{"formula": "(2×1)-reconstructed Si₀.₅Ge₀.₅(100) with each dimer atom capped by a single H", "case": "surface Si atom (bonded to 3 Ge, and to O of the adsorbate; 1.2 Å below the adsorbate-free surface's top heavy atom) beside reacted O3 (split into O (on Si) and O2 (on Ge and Si)), 0.82 nm⁻² coverage", "xc": "r2SCAN+rVV10", "remark": "one random arrangement of the alloy; other products may be lower", "shortest bond length Si-Ge [Å]": 2.36, "longest bond length Si-Ge [Å]": 2.42, "bond length Si-O (to the adsorbate) [Å]": 1.66}